First-principles data

aqueous-phase Zn–O bond scission by H3PO4 in the Zn(OH)(H2O)2–OIn(OH)2(H2O) cluster model of In-, Ga-, Zn- or Sn-based oxides (IGZO, ITO, etc.), 3 extra explicit H2O, [etchant] = 1 M, incoming ligand coordinates to the metal first by r²SCAN-D4/SMD//B3LYP-D4 (remark: this method missed its lab check; the metal has fewer neighbors than in many solids, so may react far more easily than its film; the metal may hold too few waters; ωB97M-V's barriers on metals are below measured ones; forms with a further bridge, which can be much lower, were left out) -> ΔG‡ at 25 °C (maximum rise in G from the reactants or any prior minimum) 32.0 kJ/mol, log10 of the per-bond transition state theory rate in s⁻¹ at 25 °C in 1 M etchant 7.2
the aqueous cleavage of the Si-Si bond of SiHF-Si on an edge of a ten-atom cage cut from silicon and capped with H, as on a (100) face (a cluster model of silicon) by water, 3 further explicit waters, in pure water, associative path by r²SCAN-D4/SMD//B3LYP-D4 (remark: this method missed its lab check) -> ΔG‡ at 25 °C (maximum rise in G from the reactants or any prior minimum) 71.6 kJ/mol, common logarithm of the transition-state theory (TST) rate per bond per second in pure water at 25 °C 0.3
Si–O bond cleavage in Si(OSiH3)2F-OSiH3 (a cluster model of SiO2) by HCl in aqueous solution, 3 extra explicit H2O, [preassociated etchant] = 1 M, associative mechanism by ωB97M-V/SMD//B3LYP-D4 (remark: this method missed its lab check) -> ΔG‡ at 25 °C (maximum rise in G from the reactants or any prior minimum) 87.9 kJ/mol, common logarithm of the transition-state theory (TST) rate per bond per second with 1 molar pre-associated etchant at 25 °C -2.6
the aqueous cleavage of the Si-Ge bond of Si(OH)3-GeH3 (a cluster model of SiGe) by OH⁻, 3 further explicit waters, etchant at 1 mol/L, associative path by ωB97M-V/SMD//B3LYP-D4 (remark: this method missed its lab check; ωB97M-V's barriers for Ge and SiGe are far above those from measured etch rates) -> ΔG‡ at 25 °C (maximum rise in G from the reactants or any prior minimum) 51.4 kJ/mol, log10 of the per-bond transition state theory rate in s⁻¹ at 25 °C in 1 M etchant 3.8, Eyring log(k_2/M⁻¹ s⁻¹) per bond at 25 °C and infinite dilution 6.5
aqueous oxidation of the Si-Si bond of SiH3-SiH3 (a cluster model of silicon) by H2O2, with 3 extra water molecules treated explicitly, 1 mol L⁻¹ etchant, oxidation via a multistep mechanism by LC-ωPBE-D3(BJ)/SMD//B3LYP-D4 (remark: this method missed its lab check) -> ΔG‡ at 25 °C (maximum rise in G from the reactants or any prior minimum) 157.5 kJ/mol, log10 of the per-bond transition state theory rate in s⁻¹ at 25 °C in 1 M etchant -14.8
Si–Ge bond oxidation in SiF3-GeH3 (SiGe model cluster) by aqueous HO2⁻, with 3 extra water molecules treated explicitly, 1 mol L⁻¹ etchant, oxidation via a multistep mechanism by PBE0-D3(BJ)/SMD//B3LYP-D4 (remark: this method missed its lab check; ωB97M-V's barriers for Ge and SiGe are far above those from measured etch rates) -> ΔG‡ at 25 °C (maximum rise in G from the reactants or any prior minimum) 26.3 kJ/mol, log10 of the per-bond transition state theory rate in s⁻¹ at 25 °C in 1 M etchant 8.2
cleavage of the Si–Si bond in the Si cluster model Si(OH)3-SiH3 by aqueous HF2⁻, associative alternative to the lowest reaction path identified, at 1 M etchant with 4 more explicit waters by PBE0-D3(BJ)/SMD//B3LYP-D4 (remark: this method missed its lab check) -> ΔG‡ at 25 °C (maximum rise in G from the reactants or any prior minimum) 53.2 kJ/mol
aqueous oxidation of the Si-Si bond of SiH-Si under the dimer of a nine-atom cage cut from Si(100) and capped with H (a cluster model of silicon) by HO2⁻, with 3 extra water molecules treated explicitly, 1 mol L⁻¹ etchant, oxidation via a multistep mechanism by ωB97M-V/SMD//B3LYP-D4 (remark: this method missed its lab check) -> ΔG‡ at 25 °C (maximum rise in G from the reactants or any prior minimum) 45.5 kJ/mol, log10 of the per-bond transition state theory rate in s⁻¹ at 25 °C in 1 M etchant 4.8, Eyring log(k_2/M⁻¹ s⁻¹) per bond at 25 °C and infinite dilution 4.8
the aqueous cleavage of the Si-N bond of Si(NH2)3-NH2 (a cluster model of silicon nitride) by water (helped by NH4⁺), 3 further explicit waters, etchant at 1 mol/L, an alternative to the lowest path found, associative path by PBE0-D3(BJ)/SMD//B3LYP-D4 (remark: this method missed its lab check; ωB97M-V's Si-N barriers are far below those from measured etch rates) -> ΔG‡ at 25 °C (maximum rise in G from the reactants or any prior minimum) 44.5 kJ/mol
scission by aqueous OH⁻ of the Nb–N bond in a NbO(OH)2-NHNbO(OH)2 cluster modeling the oxidized surface of niobium nitride, microsolvated by 3 additional H2O, c(etchant) = 1 mol/L, bond hydrolysis by LC-ωPBE-D3(BJ)/SMD//B3LYP-D4 (remark: this method missed its lab check; the metal has fewer neighbors than in many solids, so may react far more easily than its film; the metal may hold too few waters; ωB97M-V's barriers on metals are below measured ones; forms with a further bridge, which can be much lower, were left out) -> ΔG‡ at 25 °C (maximum rise in G from the reactants or any prior minimum) 56.8 kJ/mol, log10 of the per-bond transition state theory rate in s⁻¹ at 25 °C in 1 M etchant 2.8
hydrolytic cleavage of the Si-Si bond of SiH2(OH)-SiH3 in liquid water (cluster model for Si), 3 additional explicit water molecules, pure water, direct pathway without an adduct by DLPNO-CCSD(T)/CBS//B3LYP-D4 plus ωB97M-V/SMD solvation (remark: this method missed its lab check) -> ΔG‡ at 25 °C (maximum rise in G from the reactants or any prior minimum) 114.3 kJ/mol, common logarithm of the transition-state theory (TST) rate per bond per second in pure water at 25 °C -7.2
reaction of the HF2⁻ anion with GeF3–SiH3 (model compound for SiGe) that cleaves the Ge–Si linkage in water, 3 additional explicit water molecules, 1 M etchant, associative mechanism by r²SCAN-D4/SMD//B3LYP-D4 (remark: this method missed its lab check; ωB97M-V's barriers for Ge and SiGe are far above those from measured etch rates) -> ΔG‡ at 25 °C (maximum rise in G from the reactants or any prior minimum) 115.8 kJ/mol, log10 of the per-bond transition state theory rate in s⁻¹ at 25 °C in 1 M etchant -7.5